[HSE06] wurtzite aluminium nitride, Y_Al–Y_Al pair, charge -1, spin 1/2, about Cs symmetry, nucleus: Al with 4 N at 1.82 to 1.91 Å, 3.13 Å from the atom with the most spin, mean of 2 alike: ²⁷Al CQ = 4.74 MHz, EFG asymmetry parameter η = 0.41, Voronoi spin population of the atom = 0.007 electrons, Ns↑ − Ns↓ in the atom's PAW sphere = 0.002 electrons, l = 1 component of the spin population in the atom's PAW sphere = 0.002 electrons, d-orbital spin population in the atom's PAW sphere = 0.001 electrons
[HSE06] theta-aluminum(III) oxide, Vac_Al–H_i pair, charge -1, spin 1/2, on the Al site with 4 O at a mean 1.77 Å, about Cs symmetry, nucleus: Al with 4 O at 1.73 to 1.79 Å, 3.19 Å from the atom with the most spin (remark: the sign means little, as η is near 1): ²⁷Al CQ = -5.13 MHz, EFG asymmetry parameter η = 0.96